When FeCoNi6 in P4/mmm, No. 123 is calculated with DFT-PBEsol, the crystal density is 9.217 g/cc, the mean nearest-neighbor separation is 2.455 Å, the cell length a is 3.476 Å, the cell length c is 6.964 Å and the ⟨dNN⟩ (Fe site, 12-fold coordination) is 2.463 Å.